CuBe2 in Fd-3m, spin-orbit: if heavy by r2SCAN -> r2SCAN resistivity of a square wire of width 8 nm at 300 K, including any spin-orbit correction 22.2 μΩ-cm